Q: What does DFT (PBEsol) give for Li2PbNb2O7 (I4/mmm)?
A: The formation enthalpy is -2.42 eV per atom.

Q: What does DFT (PBEsol) give for MnCoTiSi2 (I-4m2)?
A: The formation enthalpy is -0.52 eV per atom.

Task: estimate the MS0 result for Ta2ZrS2Se4 (P3m1) (remark: doubtful: it includes the strain energy of another functional's geometry).
Answer: formation enthalpy -0.99 eV per atom

Q: What does DFT (PBEsol) give for HfRhGa (Pnma)?
A: The formation enthalpy is -0.79 eV per atom.

Task: estimate the hybrid DFT (HSE06) result for Sr2PtAg (R3m).
Answer: formation enthalpy -0.47 eV per atom

Q: What does DFT (LDA) give for TiAgSi2 (P4/nmm) (remark: doubtful: it includes the strain energy of another functional's geometry)?
A: The formation enthalpy is -0.32 eV per atom.

Task: estimate the MACE-MPA-0 (machine-learned potential) result for Ge7Sn (P-43m).
Answer: formation enthalpy 0.03 eV per atom

Task: estimate the DFT (PBEsol) result for scotlandite (PbSO3).
Answer: formation enthalpy -1.39 eV per atom
Experiment gives PbSO3 (phase not stated) a formation enthalpy of -669.9 kJ/mol (298 K).

Q: What does DFT (r2SCAN) give for Au5Li (P-62m)?
A: The formation enthalpy is -0.22 eV per atom.

Q: What does DFT (r2SCAN) give for LaIr2GaSi (I4mm)?
A: The formation enthalpy is -1.00 eV per atom.

Q: What does RPA@r2SCAN give for MgTi2N (C2/m)?
A: The formation enthalpy is -0.90 eV per atom.

Task: estimate the WC result for ZnSeO4 (I41/a) (remark: doubtful: it includes the strain energy of another functional's geometry).
Answer: formation enthalpy -0.85 eV per atom
In the lab, ZnSeO4 (phase not stated) shows a formation enthalpy of -674 kJ/mol.